At the r2SCAN+rVV10 level, the band of the rock of SiH3 bonded to O (2 modes per cell) at the reacting site after the step O-H* + SiH3(NiPr2) → O-SiH3* + HNiPr2 on a-SiO2 with 4.1 surface OH sites per nm² (1.5 nm² surface cell) (remark: such values missed their lab check in r2SCAN+rVV10; one small patch, and a learned potential made the glass; the product may have lower forms; less sure, as it couples to atoms that were held) shows a harmonic wavenumber (intensity-weighted mean) of 743 cm-1.